[LDA] α-P3N5 [C2/c, no. 15], N-site S (site 3 of 3), sublattice concentration 1/30: total spin magnetic moment of the cell = 1 Bohr magnetons, highest spin magnetic moment among all atomic sites = 0.166 Bohr magnetons
[PET-MAD-S 1.6 (machine-learned potential)] Cu2HgGeS3Te(010) surface [Cm, no. 8], film thickness 11.9 Å: specific surface energy = 0.41 J/m^2
[evGW0@r2SCAN] Mg6SeSTe4 [Cm, no. 8]: computed electronic band gap = 3.76 eV
[LDA] Nb2Ni [I4/mcm], (100) surface, 9.2 Å film: electron work function = 3.92 eV
[r2SCAN+rVV10] CdHg3Se4 [I-42m, no. 121], Se-site Cl, sublattice concentration 1/16 (remark: doubtful: it includes the strain energy of another functional's geometry): substitutional energy = -0.34 eV
[GGA-PBEsol] CoTi2Si2 [P4/mbm, no. 127], neutral Co antisite on the Si site, 30-atom supercell, referenced to the pure elements: formation energy = 1.94 eV
[r²SCAN] Ga2AlAsSb2 [Pm, no. 6]: lattice constant a = 7.344 Å, b lattice parameter = 4.238 Å, lattice parameter c = 10.36 Å
[LDA] Ba2SiGe3 [Imm2, no. 44] (remark: doubtful: it includes the strain energy of another functional's geometry): enthalpy of mixing ΔH_mix from the P6/mmm end members BaSi2 and BaGe2 = 11.69 meV per atom
[HSE] Hf2Ti5N7 [R-3m, no. 166], Ti-site Pb (site 3 of 3), with 20% lead: density of states within about 0.4 eV of the Fermi energy = 0.199 states/eV per atom
[HSE] Cr4Ru8Be3Sn [Pm-3m]: density of states within about 0.4 eV of the Fermi energy = 0.275 states/eV per atom, spin polarisation of the electronic states near the Fermi level = 37.50 %, highest spin magnetic moment among all atomic sites = 2.090 Bohr magnetons
[PET-OMAD-S (machine-learned potential)] Y3CuZnAg [I4/mmm, no. 139]: arithmetic mean of the Voigt and Reuss shear moduli = 29.70 GPa, E_VRH = 77.79 GPa, highest Gamma-point phonon wavenumber of the calculated cell = 161.3 cm^-1, enthalpy of mixing ΔH_mix from the P4/mmm end members Y3CuZn2 and Y3CuAg2 = 0.983 meV per atom, VRH Poisson's ratio = 0.309, isotropic aggregate VP = 4.089 km/s
[HSE] Bi [P63/mmc, no. 194]: computed occupied-unoccupied gap = 0.000 eV
[r2SCAN+D3(BJ)] Sc6SiSe3S2 [C2/m, no. 12], Sc-site In (site 2 of 2), sublattice concentration 1/18: density of states within about 0.4 eV of the Fermi energy = 0.443 states/eV per atom
[SevenNet-l3i5 (machine-learned potential)] HfAu5Zn4 [P4/mmm]: frequency of the lowest Γ-point optical mode (negative values denote imaginary frequencies) = 17.32 cm^-1
[PBEsol+SOC] TiVZn4 [P4/mmm], (110) surface, 3.8 Å film: electron work function = 4.26 eV
[HSE] SnPtO4, Ge substituting for Sn in a sheet, 16.7% Ge: E_vac − E_VBM = 8.57 eV
[HSE] CdHg3Zn4S8 [P3m1, no. 156], neutral Zn vacancy (site 4 of 4), 48-atom host supercell (remark: doubtful: the run may have ended in a false, metastable or unconverged electronic or spin state): computed widest band gap in the vicinity of the Fermi level = 1.071 eV, total spin magnetic moment of the cell = 0.000 Bohr magnetons, highest spin magnetic moment among all atomic sites = 0.060 Bohr magnetons
[r2SCAN+D3(BJ)-ATM] In2Te3 [C2/m, no. 12]: computed minimum direct band gap = 1.071 eV [experiment: In2Te3 (F-43m): smallest direct gap = 1.14 eV (298 K)]
[HSE] Ti4P3 [I-43d, no. 220], neutral Ti vacancy, 28-atom host supercell: density of states within about 0.4 eV of the Fermi energy = 0.438 states/eV per atom
[r²SCAN] SnGe2(001) surface [I41/amd, no. 141], H-terminated 4.5 Å slab: computed minimum direct band gap = 2.684 eV
[HSE12] ZrSnS4 [P21, no. 4]: computed electronic band gap = 1.79 eV
[r²SCAN] TiRhCu4 [F-43m, no. 216], Ti-site Nb, sublattice concentration 1/4: density of states within about 0.4 eV of the Fermi energy = 0.559 states/eV per atom
[sX-LDA] Ca8Ta8SO27 [Pmm2, no. 25]: computed widest band gap in the vicinity of the Fermi level = 2.684 eV, computed occupied-unoccupied gap = 2.684 eV
[HSE] In2Al4As3Sb3 [P3m1, no. 156]: computed widest band gap in the vicinity of the Fermi level = 0.384 eV, computed occupied-unoccupied gap = 0.384 eV
[HSE] SiO2 [Ibam, no. 72], Si-site Cd (site 2 of 2), with 16.7% cadmium: computed widest band gap in the vicinity of the Fermi level = 3.282 eV, total spin magnetic moment of the cell = 2 Bohr magnetons, highest spin magnetic moment among all atomic sites = 0.603 Bohr magnetons [experiment: undoped SiO2 (amorphous, fused silica): band gap = 9.0 eV (298 K)]
[LDA] CdAt2 [R-3m], sheet, 4 layers: direction-averaged hole mass mh (harmonic mean) = 0.457 mₑ
[rMS-RPBEl] FeSi [Pm-3m], (110) surface, 17.4 Å film: electron work function = 4.83 eV
[GGA-PBEsol] V2SnO6 [Cm, no. 8]: density of states within about 0.4 eV of the Fermi energy = 0.454 states/eV per atom, spin polarisation of the electronic states near the Fermi level = 94.50 %, highest Gamma-point phonon wavenumber of the calculated cell = 698.2 cm^-1, highest spin magnetic moment among all atomic sites = 0.923 Bohr magnetons
[rev-vdW-DF2] Na2Li2SrP2(11-20) surface [R-3m, no. 166], film thickness 11.1 Å: E_vac − E_VBM = 3.75 eV
[r²SCAN] La2TiIr4Ge3 [P-4m2, no. 115], neutral Ge vacancy (4-fold site), 30-atom host supercell (remark: doubtful: the average over energy may be far from the value at the Fermi level itself, and can even change the other way): density of states within about 0.4 eV of the Fermi energy = 0.583 states/eV per atom
[v2-sregTM] InGaAlP3(010) surface [Cc, no. 9], film thickness 5.9 Å: E_vac − E_VBM = 5.45 eV
[GGA-PBEsol] Ge6TeSe2S3 [P1, no. 1]: heat of formation = -0.23 eV atom⁻¹